| compound | system | theory | remark | transition level above valence band of 4H-SiC (0/-1) [eV] |
|---|---|---|---|---|
| O-vacancy defect near the SiO2–4H-SiC(11-20) interface | d = 1.7 Å from interface 2 into a-SiO2, local coordination 2 × Si | TASK | one site in one model; one charge is only metastable; the same calculation in HSE06 missed its lab check | 3.28 |